monoclinic HfO2 [P21/c, #14], H interstitial defect, net magnetization 1 μB (q = 0), 0 μB (q = -1) by HSE06 (remark: one charge is never the lowest (negative U); the host also self-traps holes; such values missed their lab check) -> full width at half maximum of the emission band at 0 K for hole capture at charge -1 0.55 eV
alpha-GaN, Cu substituting for Ga, charge +1, spin 3/2, about C3v symmetry, nucleus: Ga with 4 N at 1.94 to 1.96 Å, 6.37 Å from the atom with the most spin, mean of 6 alike by HSE06 (remark: the sign means little, as η is near 1) -> ⁶⁹Ga quadrupolar coupling constant CQ 2.47 MHz, EFG asymmetry (Vxx − Vyy)/Vzz 0.95
S⁻ + MoO⁺ ion-pair channel of gas-phase MoOS under electron impact by CCSD(T)//ωB97X-D3(BJ) (remark: not checked against measurements; some of this molecule's thresholds have a large triples correction; a ground state's spin is unsure) -> 0 K thermochemical threshold energy 10.20 eV
decomposition of HCOOH* to HCOO* + H* over Mo(110) in the presence of coadsorbed cyclopentadienyl (Cp) at 2.3 nm⁻², periodic surface cell of 1.75 square nanometres by harmonic transition-state theory on RPBE//rev-vdW-DF2 (remark: any barrier to entering the layer is left out) -> log10 of the reactive sticking coefficient at 300 °C, neglecting site blocking by the layer -5.5
interstitial O at the coincidence interface of B20 CoSi(001) with two sheets of graphene, most stable interstitial site, one solute atom per 0.77 nm², matched at 4:15 surface cells, rotated by 15°, graphene strained by 0.8% and -3% by r²SCAN+rVV10 (remark: not checked against measurements; an idealized interface, with no sites tried inside the graphene; may not be fully relaxed; the host has moments that may be an artifact; the interface was relaxed in a higher electronic state) -> segregation energy relative to an interstitial site in bulk CoSi (negative = favourable) -3.77 eV
rutile-phase TiO2 containing 2 Al in place of Ti and 1 vacant O site per 16 formula units, lowest-energy configuration found, (101) film under -1% biaxial strain, space group P1 by r²SCAN+rVV10 (remark: not checked against measurements; the rutile cell can't hold a distortion that may lower it; for one orientation of the dopants) -> ⟨Al–X⟩ bond length 1.894 angstrom, minimum Al bond distance d_min 1.859 angstrom, ECN of Al 6, maximum atomic displacement of Al relative to its ideal position 0.07 angstrom, ⟨Ti–X⟩ bond length 1.931 angstrom, minimum Ti bond distance d_min 1.754 angstrom
Co [P63/mmc, #194], N–vacancy complex, ferromagnetic state, N–Co coordination number 5, including the cost of creating the vacancy, N from gaseous N2 by r²SCAN on rescaled RPBE geometries (remark: not checked against measurements; this functional tends to overestimate metals' moments) -> E_sol (no ZPE) 2.04 eV, solution energy including RPBE zero-point energy 2.06 eV
HfO2 + 3.12 at.% Sr (cation basis), orthorhombic Pbca, antipolar, with 1.56% of O sites empty to balance the dopant charge, 0% biaxial strain relative to the polar phase's (111) plane, lowest-energy orientation for this phase, one Hf31SrO63 SQS cell by LDA (remark: not checked against measurements) -> smallest of the three pseudocubic lattice parameters 4.968 angstrom, middle pseudocubic lattice parameter 5.027 angstrom, long-axis lattice parameter of the pseudocubic cell 5.193 angstrom
5-atom tungsten cluster on the (111) surface of platinum, energetically best arrangement flat on the substrate by r²SCAN+rVV10 (remark: the program warned about an electronic state) -> shortest W-W internuclear distance in the cluster 2.48 angstrom, distance to the nearest surface Pt atom 2.51 angstrom, total Bader charge of the cluster 2.87 e, sum of the Hirshfeld spin moments of the cluster atoms 0.5 μB, adhesion energy of the cluster to the support, without cluster relaxation energy (positive = attractive) 19.26 eV
Si-substituted Pbca HfO2 (antipolar orthorhombic), Si/(all cations) = 6.25%, +1% biaxial strain relative to the polar phase's (111) plane, lowest-energy orientation for this phase, one Hf30Si2O64 SQS cell by r²SCAN+rVV10 -> cell volume divided by the number of cation sites 33.04 Å^3, σ∥ (mean in-plane stress, tensile positive) 4.9 GPa
reaction Ir(cod)(Cp)* + H* → Ir(cod)* + CpH* on Ir(211), cod: 1,5-cyclooctadiene by r²SCAN+rVV10//rev-vdW-DF2 (remark: the same calculation in rev-vdW-DF2 missed its lab check; the path may rise further; only an estimate, as no saddle converged) -> barrier height from the separately adsorbed reactants 1.20 eV
YGa2 [P6/mmm], r2SCAN structure by HSE06 + Boltzmann transport with a constant mean free path (remark: the same calculation in r2SCAN missed its lab check; the lattice has imaginary phonons at 295 K in one or more functionals) -> ordinary RH (B ∥ a, B → 0, 295 K) 0.400 ×10⁻¹⁰ m³/C, low-field ordinary Hall coefficient RH at 295 K for B ∥ c 1.41 ×10⁻¹⁰ m³/C, directionally averaged low-field Hall coefficient R0 at T = 295 K 0.738 ×10⁻¹⁰ m³/C
diamond cubic Si, O interstitial defect by DD-RSH-CAM -> d_min(O–Si), q = 0 1.60 angstrom
clean Cu(100) surface, C atom (in C3H9Si; bonded to 3 H and Si; one of 3 alike) of the adsorbed product of the step SiMe3(NMe2) → SiMe3* + NMe2*, adsorbate coverage of 0.99 per nm² by r²SCAN on r²SCAN+rVV10 geometries (remark: the product may have lower forms) -> ground-state QTAIM charge of C -0.76 e, C Bader charge (core-hole state, incl. hole charge) -1.39 e, Bader electrons gained by the adsorbate upon core-hole creation (overestimates the charge transfer) 0.55, spread of initial-state C 1s binding-energy shifts over like sites (maximum minus minimum) 0.12 eV
Σ7 (321)[-111] symmetric tilt grain boundary in fcc Ag by r2SCAN -> minimum Ag-Ag distance 2.69 angstrom
loss of one H atom from adsorbed CH3CHO to the Ru(0001) surface, leaving CH2CHO* and H* by rev-vdW-DF2 (remark: not checked against measurements) -> reaction energy for separately adsorbed reactants and products -0.50 eV
Ga2O3 (amorphous), O atom (bonded to 3 Ga; 3.50 Å from the defect) at interstitial H (charge -1; as a hydroxyl; nearest metals Ga at 2.5 Å, Ga at 2.6 Å, Ga at 2.6 Å, Ga at 2.7 Å and Ga at 3.0 Å) by r2SCAN (remark: such values missed their lab check; a learned potential made the glass; metals trap two of the electrons, and in HSE06 such forms are almost never as stable as charge +1) -> C_Q (e²qQ/h) of ¹⁷O 5.16 MHz, electric-field-gradient (EFG) asymmetry η 0.39
rutile-structured TiO2 with 1 aluminum substituted for titanium and 1 interstitially incorporated lithium per 16 formula units, energetically most favorable arrangement found, stress-free monoclinic cell (Cm) by PBEsol (remark: not checked against measurements; the rutile cell can't hold a distortion that may lower it) -> softest optical mode frequency at Γ (49 atoms per cell, LO-TO splitting not included) 76 cm-1, maximum zone-center optical frequency ω_max for the 49-atom cell excluding LO-TO splitting 818 cm-1
diamond-cubic Ge, complex formed by a H interstitial defect and a substitutional B impurity, lowest formation energy configuration for each q by r2SCAN -> lowest principal value of the force dipole tensor at defect charge q = 0 (positive when it dilates the crystal) -6.2 eV, P2 (q = 0), elastic dipole tensor eigenvalue with P1 ≤ P2 ≤ P3 (positive for expansion) -6.2 eV, largest principal value of the elastic dipole tensor in charge state 0 (positive for lattice expansion) -0.8 eV
MgO [Fm-3m, #225], O recoil, single 42.8 eV recoil along [0.2 -0.44 1] in a 184-atom cell at 0 K, 6-fold Mg coordination, launched 26° from the vector to a bonded neighbour, initial line of flight passing 0.8 Å from the Mg atom 4.6 Å ahead by r²SCAN molecular dynamics -> distance of the primary knock-on atom (PKA) from its initial position at 27.8 fs 3.37 angstrom, distance of the primary knock-on atom (PKA) from its initial position at 41.82 fs 3.51 angstrom, distance of the primary knock-on atom (PKA) from its initial position at 63.94 fs 3.13 angstrom, distance of the primary knock-on atom (PKA) from its initial position at 92.26 fs 2.98 angstrom, distance of the primary knock-on atom (PKA) from its initial position at 139.24 fs 2.73 angstrom, distance of the primary knock-on atom (PKA) from its initial position at 210.95 fs 2.84 angstrom
single Li atom on a suspended 1T-PtSe2 monolayer containing a single Pt vacancy by RPBE on r²SCAN+rVV10 geometries (remark: the same calculation in r2SCAN+rVV10 missed its lab check) -> transition-state energy relative to the isolated atom, for passage through the sheet -1.46 eV, relative energy of the pass-through transition state (zero: adatom on pristine sheet) 0.25 eV
gas-phase dissociative electron attachment e⁻ + GeCl2(NCMe) → GeCl(NCMe)⁻ (as loosely held pieces) + Cl, NCMe: acetonitrile by CCSD(T)//ωB97X-D3(BJ) (remark: not checked against measurements) -> 0 K thermochemical threshold energy 2.68 eV
polar orthorhombic (Pca21) Hf0.5Zr0.5O2 with Si on 6.25% of the cation sites, (111) film at -1% biaxial strain, one quasi-random Hf15Zr15Si2O64 cell, uniform polarization reversal through the tetragonal structure by r²SCAN+rVV10 (remark: the tetragonal structure is distorted) -> mean anion travel with respect to the cation sublattice 0.446 angstrom, anion effective charge Z_eff averaged over its displacement -1.93 e
clean GaN(0001)-(2×2) with Ga adatoms, neutral B atom on Ga's site, 1.05 nm² simulation cell by r²SCAN+rVV10 (remark: this method missed its lab check) -> segregation energy from the fifth atomic layer to an adatom's place (negative if favourable) 0.94 eV, segregation energy from the fifth atomic layer to the top atomic layer (a site that bears an adatom) (negative if favourable) -0.42 eV, segregation energy from the fifth atomic layer to the top atomic layer (a threefold site) (negative if favourable) -0.80 eV, total-energy difference E3 − E5 for segregation from the fifth to the third atomic layer -0.19 eV